1. In₂AlGaAs₂Sb₂ in Pm: r²SCAN average of the 4 shortest interatomic distances from the As site 2.593 Å
2. Ga3AlP2Sb2 in P3m1, -1% uniaxial strain along [11-20]: PET-OMat-S (machine-learned potential) lowest zone-center optical phonon frequency (negative if imaginary) 35.75 1/cm
3. Al₂SnSi₃O₁₁ in P1: optB88-vdW electron effective mass 0.87 mₑ
4. Pd7Ga in Fm-3m, on the lattice of Pd7Sn: PBEsol lowest zone-center optical phonon frequency (negative if imaginary) 52.49 1/cm, λ_e-ph 0.327, electron MFP at 300 K 4.729 nm
5. YNi4Ge in Cmmm: PET-OMat-S (machine-learned potential) VRH shear modulus G 62.25 GPa, isotropic Young's modulus in the Voigt–Reuss–Hill (VRH) scheme 163.0 GPa, ν_H 0.309, aggregate compressional wave velocity V_P 5.374 km s⁻¹, transverse elastic wave velocity in the polycrystal 2.822 km s⁻¹, θ_D from elastic constants 389.6 K
6. MgScCu2 in Immm: HSE12s volume per atom 17 Å3/atom
7. magnesium carbodiimide in R-3m: LDA (remark: doubtful: it includes the strain energy of another functional's geometry) formation energy per atom -0.8 eV atom⁻¹; vs observed: formation enthalpy = -60.3 kcal/mol (298 K)
8. Cu₂GaAlSeS₃ in P1: LDA volume per atom 18 Å3/atom